Computed values

amorphous InGaZnO4 of low density (4.75 g/cm³), O atom (bonded to 2 In, 1 Ga and 1 Zn; 1.92 Å from the defect) at interstitial H (charge +1; as a hydroxyl; nearest metals Zn at 2.3 Å, Zn at 2.4 Å, In at 2.6 Å, Zn at 2.7 Å and Ga at 2.9 Å) by r2SCAN meta-GGA (remark: such values missed their lab check; a learned potential made the glass) -> quadrupole coupling C_Q of ¹⁷O 3.31 MHz, field-gradient asymmetry η 0.63